Task: estimate the PET-OMAD-S (machine-learned potential) result for the (010) surface of Rb3Li2I5 (space group Immm) (9.1 Å film) (remark: doubtful: the cells may differ in a second way, such as a distortion that only some of them made, so their differences needn't come from the stated change).
Answer: specific surface energy 0.1 J/m2

Q: What does hybrid DFT (HSE06) give for the (100) surface of VMo4 (space group C2/m) (18.9 Å film) (remark: doubtful: it includes the strain energy of another functional's geometry)?
A: The specific surface energy is 3.2 J/m2.

Task: estimate the hybrid DFT (HSE06) result for the (110) surface of Ca5Mg4Y (space group P4/mmm) (8.2 Å film) (remark: doubtful: it includes the strain energy of another functional's geometry).
Answer: specific surface energy 0.6 J/m2

Task: estimate the DFT (PBEsol) result for a (100)-oriented BaRhPdSb2 surface (space group No. 129) (7.0 Å film).
Answer: specific surface energy 0.9 J/m2

Task: estimate the DFT (r2SCAN) result for a (010)-oriented Y2Al surface (space group No. 62) (5.1 Å film).
Answer: specific surface energy 1.1 J/m2

Task: estimate the EAM (force field) result for a (100)-oriented Pt4Au surface (space group No. 87) (9.4 Å film).
Answer: specific surface energy 1.4 J/m2

Task: estimate the DFT (PBEsol) result for a (100)-oriented Cd3Zn2S5 surface (space group No. 5) (8.9 Å film).
Answer: specific surface energy 0.9 J/m2

Task: estimate the hybrid DFT (HSE06) result for a (001)-oriented La4Ag2O surface (space group No. 139) (15.1 Å film) (remark: doubtful: it includes the strain energy of another functional's geometry).
Answer: specific surface energy 0.7 J/m2

Q: What does DFT (r2SCAN) give for a (100)-oriented YFeSi surface (space group No. 129) (6.0 Å film) (remark: doubtful)?
A: The specific surface energy is 1.5 J/m2.

Task: estimate the r2SCAN+rVV10 result for the (101) surface of TiZn (space group P4/mmm) (13.5 Å film).
Answer: specific surface energy 2.2 J/m2

Q: What does AM05 give for the (010) surface of MgInBr3 (space group Pnma) (7.8 Å film) (remark: doubtful: it includes the strain energy of another functional's geometry)?
A: The specific surface energy is 0.2 J/m2.

Q: What does DFT (PBEsol) give for a (10-10)-oriented CaVGe3 surface (space group No. 194) (15.9 Å film)?
A: The specific surface energy is 1.0 J/m2.

Q: What does HSE12 give for a (001)-oriented RhPt3In surface (space group No. 63) (7.9 Å film) (remark: doubtful: it includes the strain energy of another functional's geometry)?
A: The specific surface energy is 1.8 J/m2.

Q: What does DFT (PBEsol) give for the (11-20) surface of kotulskite (PdTe) (space group P63/mmc) (8.3 Å film)?
A: The specific surface energy is 0.6 J/m2.

Q: What does DFT (PBEsol) give for a (110)-oriented cesium peroxide surface (space group No. 64) (10.6 Å film)?
A: The specific surface energy is 0.2 J/m2.

Task: estimate the DFT (PBEsol) result for a (010)-oriented NbVMo2B4 surface (space group No. 38) (7.9 Å film).
Answer: specific surface energy 4.3 J/m2

Q: What does vdW-DF-cx give for a (110)-oriented lanthanum dititanate surface (space group No. 12) (11.6 Å film) (remark: doubtful: it includes the strain energy of another functional's geometry)?
A: The specific surface energy is 1.0 J/m2.

Q: What does r2SCAN+SOC give for a (100)-oriented BaPdO3 surface (space group No. 12) (9.7 Å film)?
A: The specific surface energy is 0.5 J/m2.

Task: estimate the HISS result for a (001)-oriented Au3Ag2Zn2 surface (space group No. 12) (6.3 Å film) (remark: doubtful: it includes the strain energy of another functional's geometry).
Answer: specific surface energy 1.3 J/m2

Q: What does DFT (PBEsol) give for a (100)-oriented Mn3Ni surface (space group No. 139) (7.0 Å film) (remark: doubtful)?
A: The specific surface energy is 3.3 J/m2.

Task: estimate the vdW-DF result for the (100) surface of YNiZn3 (space group P21/m) (12.1 Å film) (remark: doubtful: it includes the strain energy of another functional's geometry).
Answer: specific surface energy 1.3 J/m2

Q: What does PET-OMat-S (machine-learned potential) give for a (100)-oriented PdAg3 surface (space group No. 59) (9.3 Å film)?
A: The specific surface energy is 0.8 J/m2.

Task: estimate the r2SCAN+rVV10 result for the (100) surface of Pt2GeSn (space group Pmmn) (11.9 Å film) (remark: doubtful: it includes the strain energy of another functional's geometry).
Answer: specific surface energy 1.3 J/m2

Task: estimate the DFT (r2SCAN) result for a (010)-oriented RbKS surface (space group No. 62) (9.9 Å film).
Answer: specific surface energy 0.3 J/m2

Task: estimate the SOGGA result for the (10-10) surface of Pd6SnTe2 (space group P-62m) (19.3 Å film) (remark: doubtful: it includes the strain energy of another functional's geometry).
Answer: specific surface energy 1.0 J/m2

Q: What does MS1 give for a (100)-oriented Y2Sc2CSb2 surface (space group No. 139) (11.1 Å film) (remark: doubtful: it includes the strain energy of another functional's geometry)?
A: The specific surface energy is 1.1 J/m2.

Q: What does hybrid DFT (HSE06) give for a (100)-oriented Pd2AuAg2In2 surface (space group No. 12) (13.7 Å film) (remark: doubtful: it includes the strain energy of another functional's geometry)?
A: The specific surface energy is 1.0 J/m2.

Task: estimate the SevenNet-l3i5 (machine-learned potential) result for a (001)-oriented Ba2CuO4 surface (space group No. 139) (19.1 Å film).
Answer: specific surface energy 0.3 J/m2

Q: What does MACE-MPA-0 (machine-learned potential) give for a (110)-oriented B2 YAl surface (10.1 Å film)?
A: The specific surface energy is 1.1 J/m2.

Q: What does vdW-DF2 give for a (010)-oriented SrAu2SiSe4 surface (space group No. 23) (19.3 Å film) (remark: doubtful: it includes the strain energy of another functional's geometry)?
A: The specific surface energy is 0.4 J/m2.

Q: What does hybrid DFT (HSE06) give for a (100)-oriented SrRuIrSi2 surface (space group No. 119) (6.2 Å film) (remark: doubtful: it includes the strain energy of another functional's geometry)?
A: The specific surface energy is 1.9 J/m2.

Q: What does GAM give for a (10-10)-oriented Ti3MoRh2 surface (space group No. 164) (3.8 Å film) (remark: doubtful: it includes the strain energy of another functional's geometry)?
A: The specific surface energy is 2.8 J/m2.